DFT results

ordered Mg0.2Cd0.4Hg0.4O (P1, #1); DFT (r2SCAN); ΔHf -1.12 eV per atom
CaMg5N2Bi2 (I4/mmm, #139); PET-OMAD-S (machine-learned potential); ΔHf -0.67 eV per atom
SrRuP (P4/nmm, #129); SevenNet-0 (machine-learned potential); ΔHf -0.90 eV per atom
thallium indium diselenide (TlInSe2) (R3m, #160); DFT (PBEsol); ΔHf -0.48 eV per atom
HfZrSe3Te (P3m1); hybrid DFT (HSE06) (remark: doubtful: it includes the strain energy of another functional's geometry); ΔHf -1.40 eV per atom
YNi2Zn4 (I4/mmm, #139); hybrid DFT (HSE06); ΔHf -0.26 eV per atom
MgTlO6I (P312); RPA@r²SCAN; ΔHf -1.09 eV per atom
RbAuC2 (P4_2/mmc, #131); DFT (r2SCAN); ΔHf 0.08 eV per atom
ordered Ti0.5Hf0.5S0.5Se1.5 (P3m1, #156); rVV10; ΔHf -1.27 eV per atom
Zr2PdAl2 (P4/mbm); hybrid DFT (HSE06) (remark: doubtful: it includes the strain energy of another functional's geometry); ΔHf -0.75 eV per atom
TiNb2 (P6_3/mmc, #194); DFT (PBEsol); ΔHf 0.13 eV per atom
ordered ZnSnSe1.5Te0.5 (Cm, #8); vdW-DF2; ΔHf -0.47 eV per atom
Ga3AlN2Sb2 (P3m1); DFT (PBEsol) (remark: doubtful: it relaxed to a cell whose proportions differ from the given one's by over 8%); ΔHf -0.32 eV per atom
Li2SrSe2 (P-3m1, #164); WC; ΔHf -1.67 eV per atom
Ba2H3I (P-3m1, #164); SevenNet-0 (machine-learned potential); ΔHf -0.97 eV per atom
Sr2NF (R-3m); DFT (PBEsol); ΔHf -1.93 eV per atom